Simulation summary

Within PBEsol on HSE06 geometries, Pd_In in bixbyite In2O3 [No. 206] (charge 0, spin 1/2, on the In site with 6 O at a mean 2.18 Å, about Ci symmetry, nucleus: In with 6 O at 2.14 to 2.24 Å, 3.35 Å from the atom with the most spin, mean of 2 alike, the higher in axial coupling's size of 2 such) (remark: rough, as it's sensitive to the k-mesh; the isotropic part lacks core polarization) is found to have an A_iso(¹¹⁵In) of -33.2 MHz and a ¹¹⁵In anisotropic HF coupling A_aniso (A∥ = A_iso + 2A_aniso) of 1.59 MHz.